First-principles data

formula; space group; case; method; remark; result; expt.
Au2HfIn; Fm-3m; -; DFT (r2SCAN); -; "density 14.93 g/cm³; energy above competing phases 66 meV/atom; cohesive energy 4.34 eV/atom; states at Fermi level 0.27 per eV per atom"; -
MgCdPo₂(112̄0) slab; #160; -; DFT (r2SCAN); on (11−20), C next to Cd, H to Po; energy of CH4's fragments side by side in r2SCAN 1.97 eV; -
barium titanium tin oxide (Ba₂TiSnO₆); #225; -; hybrid DFT (HSE06); -; magnetic moment 0.00 μB per atom; -
palladium bismuth telluride (Pd₂BiTe); #187; (101̄0) surface plane; DFT (r2SCAN); -; adsorption energy of whole H2S in r2SCAN -0.20 eV; -
lithium nickel niobium oxide (LiNiNbO₄); #95; -; r²SCAN+U; -; "shear modulus 59 GPa; Young's modulus 153 GPa"; -
CsIr₂In₉ intermetallic; #191; face: (0 0 1); a learned potential, on slabs that it relaxed and DFT didn't; -; "mean surface energy of the equilibrium shape, from slabs that a learned potential relaxed and DFT didn't 0.90 J/m²; share of the equilibrium shape on its main form of face, from slabs that a learned potential relaxed and DFT didn't 33 %; flatness of the equilibrium shape, from slabs that a learned potential relaxed and DFT didn't 1.02; elongation of the equilibrium shape, from slabs that a learned potential relaxed and DFT didn't 1; sphericity of the equilibrium shape, from slabs that a learned potential relaxed and DFT didn't 0.96; share of the equilibrium shape on {001}, from slabs that a learned potential relaxed and DFT didn't 1.6 %"; -
cerium iron carbide (Ce₃FeC₃); #176; -; DFT (r2SCAN); -; "density 6.86 g/cm³; energy above competing phases 58 meV/atom; cohesive energy 5.85 eV/atom; states at Fermi level 0.77 per eV per atom"; -
titanium cadmium oxide (Ti₄Cd₂O); #12; -; DFT (r2SCAN); -; "shear modulus 47 GPa; Young's modulus 124 GPa"; -
double perovskite Sr₂CaTeO₆; -; -; HSE06 with spin-orbit coupling where it matters, over all directions; -; electron effective mass 0.49 electron masses; -
LuAsTe; #62; -; DFT (r2SCAN); -; formation energy -1.18 eV per atom; -
Ba₄CaCrSi₈B₄O₂₈; #42; -; PBE0; -; "calculated least direct gap 5.51 eV; density 3.69 g/cm³; energy above competing phases 4 meV/atom"; -
wurtzite ZnS; -; -; hybrid DFT (HSE06); -; calculated least direct gap 3.50 eV; band gap 3.91 eV (2H, 2 K, gap at Gamma)
WMoO4; P-1; -; r²SCANh; -; "largest atomic moment 1.07 μB; magnetisation 0.00 T"; -
A15 Mo3Si; Pm-3n; -; DFT (r2SCAN); -; adsorption energy of F by r2SCAN -1.56 eV; -
V₂Cu intermetallic; #71; -; DFT (r2SCAN); -; formation energy 0.14 eV per atom; -
TbCo2Ge2; I4/mmm; -; DFT (r2SCAN); -; "density 8.87 g/cm³; energy above competing phases -63 meV/atom; states at Fermi level 0.49 per eV per atom"; -
NiAsO₃; #162; -; r²SCAN+U; -; calculated least direct gap 2.96 eV; -
α-Hf₂O(PO₄)₂; #12; -; the study of doping limits (r²SCAN, against HSE06's band edges); -; "n-type doping limit below the conduction-band bottom 1.34 eV; p-type doping limit above the valence-band top 0.86 eV"; -
cadmium zinc sulfide (CdZnS₂); #115; -; r²SCAN+rVV10; -; volume 22.0 Å³ per atom; -
lanthanum magnesium palladium silicide (LaMgPdSi₂); #119; -; DFT (r2SCAN); -; bulk modulus 98 GPa; -
SrCo₂(AsO₄)₂; #2; -; r²SCAN+U; -; "density 4.81 g/cm³; energy above competing phases -10 meV/atom"; -
magnesium cadmium tin arsenide (MgCdSn₂As₄); #82; -; hybrid DFT (HSE06); -; "calculated least direct gap 0.84 eV; calculated band gap with spin-orbit coupling 0.75 eV"; -
ScMnPt₆ intermetallic; #225; -; DFT (r2SCAN); -; "density 17.12 g/cm³; energy above competing phases 25 meV/atom; cohesive energy 5.94 eV/atom; states at Fermi level 0.97 per eV per atom"; -
niobium aluminum carbide (Nb₃AlC₂); #194; (101̄0) surface plane; DFT (LDA); -; surface energy 2.48 J/m²; -